DFT results

At the HSE06+D3(BJ) level, C8H6Se2 (P2_1/c) (P = 3 GPa) (remark: without LO-TO splitting) shows a top optical phonon of 3287 cm-1.
According to mBEEF, AuPtS2 (P2/m) (remark: doubtful: it includes the strain energy of another functional's geometry) has an energy of formation of -0.20 eV/atom.
At the r²SCAN level, Rb3O4F (I4/mmm) shows a calculated band gap of 0.00 eV.
At the r2SCAN+rVV10 level, CoI3 (C2/m) (-1.6% uniaxial strain along [010]) shows a longest distance from I to its first shell of neighbours of 2.593 Å and a mean transverse strain of 0.288 %.